DFT results

crystal & symmetry & case & theory & remark & N(E) within ~0.2 eV of E$_{F}$ [states/eV per atom] \\
\hline
CaPtAuAl2 & P4/nmm & (100) surface, 8.6 Å film & HSE & doubtful & 0.468 \\
rhombohedral Al4 Co1 Ni2 & R$\bar{3}$m & - & r²SCAN & - & 0.217 \\